Computed values

Compound  Symmetry  Method  Remark  Result
Mo$_3$Sb  Pm$\bar{3}$n, No. 223  PBEsol  -  Poisson's ratio from the Hill-averaged bulk and shear moduli 0.310; speed of sound (longitudinal, polycrystalline) 6.012 km/s; polycrystalline transverse sound velocity 3.153 km/s; θ$_D$ from elastic constants 415.0 K
gallium orthoniobate  F$\bar{4}$3m, No. 216  PBEsol  -  Poisson's ratio from the Hill-averaged bulk and shear moduli 0.412; speed of sound (longitudinal, polycrystalline) 6.739 km/s; polycrystalline transverse sound velocity 2.612 km/s; θ$_D$ from elastic constants 301.7 K
Ba$_2$O$_6$SbZn  Fm$\bar{3}$m, No. 225  vdW-DF2  -  Poisson's ratio from the Hill-averaged bulk and shear moduli 0.350; speed of sound (longitudinal, polycrystalline) 4.867 km/s; polycrystalline transverse sound velocity 2.337 km/s; θ$_D$ from elastic constants 316.5 K
KTaF6  R-3m  PBEsol  doubtful: two programs disagree under PBEsol  Poisson's ratio from the Hill-averaged bulk and shear moduli 0.367; polycrystalline transverse sound velocity 1.017 km/s; θ$_D$ from elastic constants 135.1 K
Hf3GeO8  P-43m  PBEsol  -  Poisson's ratio from the Hill-averaged bulk and shear moduli 0.323; speed of sound (longitudinal, polycrystalline) 6.259 km/s; polycrystalline transverse sound velocity 3.200 km/s; θ$_D$ from elastic constants 488.1 K
F$_6$FeLa  Fm$\bar{3}$m, No. 225  PBEsol  -  Poisson's ratio from the Hill-averaged bulk and shear moduli 0.340
CuNb  Pmmn, No. 59  PBEsol  -  Poisson's ratio from the Hill-averaged bulk and shear moduli 0.368; speed of sound (longitudinal, polycrystalline) 5.247 km/s; polycrystalline transverse sound velocity 2.396 km/s; θ$_D$ from elastic constants 327.5 K
half-Heusler GaPtTa  -  PBEsol  -  Poisson's ratio from the Hill-averaged bulk and shear moduli 0.328; speed of sound (longitudinal, polycrystalline) 4.624 km/s; polycrystalline transverse sound velocity 2.339 km/s; θ$_D$ from elastic constants 298.2 K
CuNV$_3$  Pm$\bar{3}$m, No. 221  PBEsol  -  Poisson's ratio from the Hill-averaged bulk and shear moduli 0.321; speed of sound (longitudinal, polycrystalline) 7.377 km/s; polycrystalline transverse sound velocity 3.784 km/s; θ$_D$ from elastic constants 560.1 K
Zn2Ge  Fm-3m  HISS  -  Poisson's ratio from the Hill-averaged bulk and shear moduli 0.310; speed of sound (longitudinal, polycrystalline) 4.292 km/s; polycrystalline transverse sound velocity 2.251 km/s; θ$_D$ from elastic constants 286.8 K
Cl$_6$Fr$_2$KY  Fm$\bar{3}$m, No. 225  PBEsol  -  Poisson's ratio from the Hill-averaged bulk and shear moduli 0.322; speed of sound (longitudinal, polycrystalline) 2.708 km/s; polycrystalline transverse sound velocity 1.389 km/s; θ$_D$ from elastic constants 142.5 K
trisodium orthovanadate  P$\bar{4}$3m, No. 215  vdW-DF  -  Poisson's ratio from the Hill-averaged bulk and shear moduli 0.320; speed of sound (longitudinal, polycrystalline) 5.402 km/s; polycrystalline transverse sound velocity 2.782 km/s; θ$_D$ from elastic constants 370.5 K